Simulation summary

PBEsol on r2SCAN+rVV10 geometries predicts that a free-standing ($\bar{1}$11) slab of monoclinic (P21/c) Hf$_{0.5}$Zr$_{0.5}$O$_{2}$ with 6 cation layers (Hf and Zr in alternate planes, bare, doped with 1 La for Hf and 1 F for O per 44 Å² cell, dopants in the second cation layer) (remark: the same calculation in r2SCAN+rVV10 missed its lab check) has a segregation energy E$_{seg}$ relative to the centre of the film (negative if favourable) of -0.044 eV per La.